First-principles data

* Al4Cu2Ti [R-3m, rhombohedral]: r²SCAN mean atomic volume 14.9 Å^3/atom
* CS14 [R-3m, rhombohedral], -1.5% biaxial strain in the (0001) plane: M06-2X calculated VBM–CBM gap 5.99 eV
* Cd2SSe [P4/mmm, tetragonal]: r²SCAN mean atomic volume 21.8 Å^3/atom
* GaGePSe [P3m1, trigonal]: HSE06+D3(BJ) electron effective mass m* 0.35 m_0
* WSnS2Se2 [R3m], at 3 GPa: rev-vdW-DF2 mean atomic volume 20.3 Å^3/atom
* BaTaNO2 [P4/mmm]: SevenNet-l3i5 (machine-learned potential) C44 110.0 GPa, Poisson's ratio from the Hill-averaged bulk and shear moduli 0.236, longitudinal wave velocity of the polycrystalline aggregate 6.213 km s⁻¹, aggregate shear-wave velocity V_S 3.650 km s⁻¹, θ_D from elastic constants 497.6 K
* Fe3MnP4 [Pmm2, orthorhombic]: LDA wavenumber of the lowest-lying optical phonon at the Brillouin zone centre (negative if imaginary) -167.0 cm^-1
* PSnTe2Y4 [Imma, orthorhombic], C2/m order with 46% unlike pairs: r²SCAN mean atomic volume 28.1 Å^3/atom
* CoGaRhTi [F-43m, cubic]: PBEsol formation energy -0.69 eV per atom
* Au2HgSnS2Te2 [Fmm2]: r²SCAN mass density 7.498 g/cm^3, cell parameter along the b axis 8.837 Å, mean distance d_avg of the 4 nearest atoms from the Au site 2.631 Å
* Ge2Ru [P4/mmm, tetragonal], on the lattice of RuSi2: r²SCAN C33 534.4 GPa, C44 54.63 GPa, Poisson's ratio from the Hill-averaged bulk and shear moduli 0.340, longitudinal wave velocity of the polycrystalline aggregate 6.309 km s⁻¹, aggregate shear-wave velocity V_S 3.106 km s⁻¹, θ_D from elastic constants 427.8 K
* Ag2Ba3Sb4 [C2/m, monoclinic]: r²SCAN formation energy -0.85 eV per atom